HSE06 run on CdHg₃Mg₄S₂Se₆ (space group Cm, no. 8), uniaxial strain ∥ [010]: -2% finished: d_max from S to its first coordination shell = 2.591 angstrom, average lateral strain = 0.679 %